Simulation summary

## Sr2YCu3O6 (P4/mmm, tetragonal), (1 0 1) face, 10.7 Å thick film
DFT-HSE06 results
remark: doubtful
DOS within ~0.2 eV of EF: 0.141 states/eV per atom

## Y2Au2Pb, (100) slab, about 8 Å thick, with cadmium in place of the outermost gold
GAM results
DOS within ~0.2 eV of EF: 0.749 states/eV per atom

## TiPdSi (P-62m, hexagonal), (10-10) face, 3.7 Å thick film
MS-B86bl results
DOS within ~0.2 eV of EF: 1.147 states/eV per atom

## BaCa2Au2 (Cmc21, orthorhombic)
DFT-r2SCAN results
remark: doubtful
DOS within ~0.2 eV of EF: 0.679 states/eV per atom

## Gd2Pd2In (P4/mbm)
DFT-r2SCAN results
DOS within ~0.2 eV of EF: 0.602 states/eV per atom
electron spin polarization in an energy window around EF: 15.84 %
largest local magnetic moment (spin contribution): 7.134 μB

## RhGa4 (P-421c, tetragonal)
DFT-r2SCAN results
DOS within ~0.2 eV of EF: 0.259 states/eV per atom

## Ta4FeCo (I422, tetragonal), (1 0 0) face, 9.0 Å thick film
HISS results
remark: doubtful: the k-mesh, or the interpolation on it, may be too coarse
DOS within ~0.2 eV of EF: 0.522 states/eV per atom

## Sr3Ni3Ga4 (R3m)
vdW-DF2 results
DOS within ~0.2 eV of EF: 0.379 states/eV per atom

## Pt3B2 (R-3c, rhombohedral)
DFT-r2SCAN results
DOS within ~0.2 eV of EF: 0.125 states/eV per atom

## Hf4CuGa (P4/mcc, tetragonal), (1 0 1) face, 4.0 Å thick film
r²SCAN+SOC results
DOS within ~0.2 eV of EF: 0.949 states/eV per atom

## TaWMo3S10 (Cm, monoclinic), 2D form, 2-layer
DFT (LDA) results
DOS within ~0.2 eV of EF: 0.259 states/eV per atom

## Mg4HfAg5 (P4/mmm, tetragonal)
DFT-PBEsol results
DOS within ~0.2 eV of EF: 0.449 states/eV per atom

## LaRhPdP2 (P4/nmm, tetragonal), (1 0 0) face, 8.4 Å thick film
r²SCAN+SOC results
DOS within ~0.2 eV of EF: 0.562 states/eV per atom

## Sc3Co2Zn (P4/mmm), (110) surface, 8.7 Å film
mBEEF results
DOS within ~0.2 eV of EF: 0.915 states/eV per atom

## MgNbPt2 (P4/mmm, tetragonal), (1 1 0) face, 4.0 Å thick film
r²SCAN+SOC results
DOS within ~0.2 eV of EF: 0.705 states/eV per atom

## ScRuIn (P-62m, hexagonal), (10-10) face, 10.9 Å thick film
DFT-PBEsol results
DOS within ~0.2 eV of EF: 0.722 states/eV per atom

## NiSe (R-3m), sheet, 1 layer
rVV10 results
DOS within ~0.2 eV of EF: 0.894 states/eV per atom

## Pd2Au6Al, (100) slab, slab thickness of about 14 Å, surface indexed in the ordered cell
DFT-PBEsol results
DOS within ~0.2 eV of EF: 0.331 states/eV per atom

## PdCd (P4/mmm), (110) surface, 8.5 Å film
DFT-r2SCAN results
DOS within ~0.2 eV of EF: 0.427 states/eV per atom

## HfIr5Al4 (P4/mmm, tetragonal)
DFT-r2SCAN results
DOS within ~0.2 eV of EF: 0.174 states/eV per atom

## In3Cu2Co2Sb3 (P3m1, trigonal), (11-20) face, 4.1 Å thick film
DFT-HSE06 results
DOS within ~0.2 eV of EF: 0.407 states/eV per atom

## Sc8RuCu2 (C2/m), (110) surface, 8.9 Å film
DFT-HSE06 results
DOS within ~0.2 eV of EF: 0.742 states/eV per atom

## AlB2-type VB2, (10-11) face, 15.6 Å thick film
DFT-HSE06 results
DOS within ~0.2 eV of EF: 0.265 states/eV per atom

## Ti3Ru2 (P4/mmm, tetragonal), (1 0 1) face, 11.9 Å thick film
DFT-r2SCAN results
DOS within ~0.2 eV of EF: 0.700 states/eV per atom